Task: estimate the r2SCAN meta-GGA result for AgLiSc2Te4 (#46).
Answer: harmonic average of the effective mass of holes over crystal directions 0.465 m_0

Q: What does MACE-MPA-0 (machine-learned potential) give for In2Mg (#139) (ε = +4.5% along [110], all other strain components zero)?
A: The wavenumber of the lowest-lying optical phonon at the Brillouin zone centre (negative if imaginary) is 32.45 cm-1.

Q: What does rev-vdW-DF2 give for Pt2TaV (#123)?
A: The theoretical bandgap energy is 0.00 eV.

Task: estimate the r2SCAN meta-GGA result for InZr3 (#194) (at the lattice parameters of Ti3In).
Answer: reflectance R at λ = 589 nm 59.38 %, n(589 nm) 3.196, optical extinction coefficient at a wavelength of 589 nm 3.724, n(193 nm) 1.468 and optical extinction coefficient at a wavelength of 193 nm 1.932

Q: What does MN12-SX give for MoRh (#123) (ε_biax = -2.4% in the (001) plane, all other strains zero)?
A: The theoretical bandgap energy is 0.00 eV.
As measured, unstrained MoRh (phase not stated) has a band gap of 0 eV (a metal, no gap).

Task: estimate the HSE06 hybrid DFT result for SrPbTeO6 (P312).
Answer: atomic volume 15.2 Å^3/atom

Q: What does r2SCAN meta-GGA give for Al3In3P5Sb (#156)?
A: The atomic volume is 24.3 Å^3/atom.

Q: What does HSE06+D3 give for C5H8NO3PSe (#14) (remark: doubtful)?
A: The effective mass of electrons is 8.43 m_0.

Q: What does r2SCAN meta-GGA give for BeHg3S4 (#215) ((001) biaxial strain, ε = -1.2%)?
A: The harmonic average of the effective mass of holes over crystal directions is 0.852 m_0, the strain-induced change in total energy is 1.396 meV atom⁻¹ and the average of the two in-plane principal stresses (tension taken as positive) is -0.809 GPa.

Task: estimate the PBEsol+SOC result for Fe6InSb (#123).
Answer: electronic density of states near the Fermi level (within about 0.2 eV) 0.777 states/eV per atom, maximum spin magnetic moment on a single atom 2.493 Bohr magnetons and maximum absolute m_orb over all atomic sites 0.079 Bohr magnetons

Task: estimate the PBEsol+DMFT result for TiCr2Ag9 (P4/mmm).
Answer: maximum PM-phase persistent d-shell moment 4.652 Bohr magnetons and max. instantaneous d moment 4.692 Bohr magnetons

Task: estimate the DFT (PBEsol) result for InPTeZn (#160).
Answer: G_H 27.52 GPa, Young's modulus E in the Hill approximation 71.39 GPa, stiffness matrix element C11 103.4 GPa, stiffness matrix element C12 40.34 GPa and stiffness matrix element C13 32.88 GPa